{"formula": "GaAlSb2", "sg": "C222", "case": "neutral Al vacancy (site 1 of 2), 24-atom cell, from the pure elements", "xc": "DFT-r2SCAN", "formation energy [eV]": 2.68}